compound & case & theory & remark & E − E$_{mono}$ [meV per formula unit] \\
\hline
ZrO$_{2}$ in the antipolar Pbca structure, dual-substituted on the cation sublattice with 12.5% Al and 6.25% W & stress-free, one quasi-random Zr26Al4W2O64 cell & r²SCAN & not checked against measurements & 103.4 \\